Computed values

[HSE06 ΔSCF on r²SCAN+rVV10 geometries] dried amorphous SiO2, with strained, exposed Si and 1.4 free OH per nm², C atom (in C4F6; bonded to 2 C and F) of reacted hexafluorobutadiene (inserted into a surface Si-O bond), coverage 0.69 per nm² (remark: not checked against measurements; one small patch, and a learned potential made the glass; the surface is metastable, as it has a lower form; other products may be lower): core-level C 1s binding-energy shift (relative to C bonded to 2 C and F in gaseous C4F6) = -0.82 eV